Computed values

LaRh (Pm-3m) was studied in PBEsol, Reuss's bound at 300 K, where its B<sub>R</sub> (300 K, PBEsol) equals 93.6 GPa.
CsLa<sub>2</sub>CuTeS<sub>3</sub> (Cmcm) was studied in PBEsol, Reuss's bound at 300 K, where its B<sub>R</sub> (300 K, PBEsol) equals 38.3 GPa.
HgPb5Bi2 (Pmmm) was studied in PBEsol, Reuss's bound at 300 K, where its B<sub>R</sub> (300 K, PBEsol) equals 43.7 GPa.
Mg2Ir5ZnB2 (P4/mbm) was studied in PBEsol, Reuss's bound at 300 K, where its B<sub>R</sub> (300 K, PBEsol) equals 219 GPa.
SrTa2O6 (P-31m) was studied in PBEsol, Reuss's bound at 300 K, where its B<sub>R</sub> (300 K, PBEsol) equals 84.2 GPa.
LiZn<sub>2</sub> (Cmmm) was studied in PBEsol, Reuss's bound at 300 K, where its B<sub>R</sub> (300 K, PBEsol) equals 51 GPa.
Within PBEsol, Reuss's bound at 300 K, La2Yb2Sb3 (I213) is found to have a B<sub>R</sub> (300 K, PBEsol) of 48 GPa.
rock salt zirconium monoarsenide was studied in PBEsol, Reuss's bound at 300 K, where its B<sub>R</sub> (300 K, PBEsol) equals 124 GPa.